DFT results

adsorbate-free Cu(111), surface Cu atom (bonded to 9 Cu, and to N of the adsorbate; 0.1 Å above the adsorbate-free surface's top heavy atom; one of 4 alike) beside the adsorbed product of the step N2H4 → NH2* + NH2* (N2H4 dissociates at its N-N bond), adsorbed at a surface density of 1.14 × 10¹⁴ per cm² | PBEsol ΔSCF on r2SCAN+rVV10 geometries (remark: the product may have lower forms) | Cu 2p3/2 binding energy (referenced to the Fermi level, calibrated to one measured line) 932.53 eV | Cu 2p3/2 BE shift from the substrate signal -0.28 eV